zinc-blende BP (space group F-43m), In_{B} center, neutral by r²SCAN → on-site force constant of In (in any direction) 20.1 eV/Å²
monoclinic HfO2 (space group P21/c), Ti on Hf's site next to a vacancy of O, charge -1, spin 1/2, on the O site with 3 Hf at a mean 2.08 Å, about C1 symmetry, nucleus: O with 3 Hf at 2.10 to 2.22 Å and 1 Ti at 2.19 Å, 2.19 Å from the atom with the most spin by r2SCAN on HSE06 geometries (remark: in a test radical the isotropic part was over 25% off the all-electron value) → isotropic ¹⁷O hyperfine coupling a 1.78 MHz, axial ¹⁷O hyperfine coupling b (A∥ = a + 2b) 2.11 MHz
clean W(110), MoOCl4 adsorbed on a full inhibitor layer of acetic acid (bound by AcOH → C2H3O2* + ½ H2; 7.4 per nm²), 1.48 nm² cell by optB88-vdW//r2SCAN+rVV10 (remark: not checked against measurements; the adsorbed precursor is ionized, so this holds only at about one per cell) → molecular adsorption energy (negative if bound) -2.08 eV
otherwise H-terminated Si(110), reaction Ge2H6(g) → GeH3* + GeH3* (dissociative adsorption) at two bonded surface atoms (bare Ge and bare Ge), 1.25 nm² cell by r2SCAN+rVV10 (remark: this method missed its lab check on barriers; other bonds change too; the product isn't quite the equation's) → reverse barrier 0.82 eV
NH2/NH-terminated amorphous Si3N4 (4.3 NH2/nm², 4.3 NH/nm²), reaction N-H* + Hf(OtBu)4 → N-Hf(OtBu)3* + tBuOH (Hf(OtBu)4 = tetrakis(tert-butoxo)hafnium), 2.33 nm² cell, gas at 10 Pa by transition-state theory on r2SCAN+rVV10 (remark: not checked against measurements; its edge-sharing tetrahedra may be unusually reactive; one patch of a glass that a learned potential made; the slab has a lower form) → Arrhenius activation energy of desorption of the gaseous product (250 °C) 0.58 eV, log10 of the prefactor of desorption of the gaseous product in s⁻¹ (250 °C) 18.4, log10 of the rate constant of desorption of the gaseous product in s⁻¹ (250 °C) 12.9
low-k organosilicate glass (SiCOH) with a 2:3 CH3:Si ratio (Si27C18O45H54 supercell), one H2O molecule, at one cell's bottleneck, centred 1.61 Å from the nearest atom of the undisturbed glass, closest contact H to O 2.07 Å by transition-state theory on r2SCAN+rVV10 (remark: not checked against measurements; the glass is a bond-switching model; a lower path may be missing; uncertain by an order of magnitude or more; a real film may be far more permeable) → log10 of the permeability in mol/(m s Pa) (that cell's, dilute gas, 200 °C) -13.8, log10 of the permeability in mol/(m s Pa) (that cell's, dilute gas, 400 °C) -14.0
tetragonal (P42/nmc) ZrO2 with Lu on 6.25% of the cation sites and compensating vacancies on 1.56% of the O sites, clamped to the polar phase's (001) plane at 0% biaxial strain, in its own lowest orientation, one quasi-random Zr30Lu2O63 cell by LDA (remark: the same calculation in r2SCAN+rVV10 missed its lab check) → mean static permittivity (at fixed strain) 40.7, static permittivity normal to the film (at fixed strain, with its fourfold axis in the film's plane) 50.5, lowest principal static permittivity (at fixed strain) 21.4, middle principal static permittivity (at fixed strain) 47.3, highest principal static permittivity (at fixed strain) 53.5
[Ce(O2)(H2O)6]²⁺ dissolved in water, distorted dodecahedral, singlet, ligand bound by 2 O; ligand, in any protonation state: peroxide by B3LYP-D4/C-PCM with no outer waters (remark: a structure keeps a stray imaginary mode) → bond length from Ce to the ligand's O 2.133 Å, shortest bond length from Ce to water 2.489 Å, longest bond length from Ce to water 2.546 Å